Computed values

compound, system, method, remark, ⁷¹Ga C_Q [MHz]
InGaZnO4 quenched into the amorphous state at 3 K ps⁻¹, "Ga atom (bonded to 4 O; 2.82 Å from the defect) at an O vacancy holding two H (charge 0; as two H on metals; the missing O was bonded to 2 In, 1 Ga and 1 Zn; nearest metals Ga at 1.7 Å, Zn at 2.0 Å, In at 2.2 Å, In at 2.6 Å and Zn at 3.3 Å)", LAK on r²SCAN geometries, such values missed their lab check; a learned potential made the glass, -16.9